- ordered Zn0.25Cd0.75Te in No. 215: LDA (VWN) (remark: doubtful: it includes the strain energy of another functional's geometry) energy of mixing from CdTe and ZnTe in the F-43m structure 6.599 meV/atom
- ordered Zn0.5Cd0.5Te in No. 115: PBE+D3 energy of mixing from CdTe and ZnTe in the F-43m structure 9.676 meV/atom